DFT results

Crystal, Symmetry, System, Method, Remark, Average outward displacement of the defect's nearest neighbors [Å], Maximum host-atom displacement [Å]
ordered In0.25Ga0.75Se, P3m1, "neutral Ga-on-Se antisite (site 3 of 4), 32-atom cell", PBE+D3(BJ), -, 0.087, 0.129
rutile molybdenum(IV) oxide, P4_2/mnm, "neutral O monovacancy, 24-atom cell", PBE, doubtful, -0.486, 0.628
GeSi6, Cm, "neutral Ge monovacancy (site 1 of 2), 42-atom cell", r²SCAN, -, -0.328, 0.650
PtCuAl4, I422, "neutral Al-on-Cu antisite, 24-atom cell", r²SCAN, -, 0.069, 0.112